First-principles data

formula  system  functional  remark  nuclear quadrupole coupling constant C_Q of ⁷¹Ga [MHz]
InGaZnO<sub>4</sub> (amorphous, low density, 5.24 g/cm³)  Ga atom (bonded to 5 O; to 4 O without the defect; 2.96 Å from the defect) at interstitial H (charge -1; as a hydroxyl; nearest metals Zn at 2.7 Å, In at 2.7 Å, Ga at 3.0 Å, Ga at 3.1 Å and In at 3.2 Å)  HSE06 on r2SCAN geometries  such values missed their lab check; a learned potential made the glass; metals trap two of the electrons, and in HSE06 such forms are almost never as stable as charge +1; includes a lasting rearrangement of the glass; the sign means little, as η is near 1  16.4